Compound; System; Theory; Remark; log₁₀ of the uptake-rate ratio of TiC(100) to SiO₂ at 150 °C
bare TiC(100) versus amorphous SiO2 with 4.1 OH per nm²; initial uptake of tetrakis(ethylmethylamido)hafnium with no inhibitor, precursor at 10 Pa; transition-state theory on optB88-vdW//r2SCAN+rVV10 (no better than guessing on published processes); "r2SCAN+rVV10 missed its lab check on sticking probabilities; first steps on ideal surfaces, not a film's selectivity; one patch of a glass that a learned potential made; the slab has a lower form; this approach missed its lab check on selectivity; uptake on SiO2 may be too high; uptake on TiC(100) may be too high"; 0.0